DFT results

compound  system  functional  remark  TS bond length of the reacting H–C pair [Å]  TS bond length of the reacting Y–O pair [Å]  TS bond length of the reacting O–H pair [Å]  reacting Y-C distance at the transition state, shortest of 5 [Å]  longest of 5 reacting Y–C distances in the TS geometry [Å]
amorphous HfO2 with 6.7 OH per nm²  reaction O-H* + Y(MeCp)3 → O-Y(MeCp)2* + MeCpH (Y(MeCp)3 = tris(methylcyclopentadienyl)yttrium) at a full inhibitor layer of aniline (bound by aniline + OH* → C6H6N* + H2O; 4.2 per nm²), less one molecule per cell,, 1.19 nm² cell  r²SCAN+rVV10  a surface atom is drawn up, over an unknown barrier; an unconfirmed saddle; one patch of a glass that a learned potential made  1.31  2.40  1.32  2.87  3.81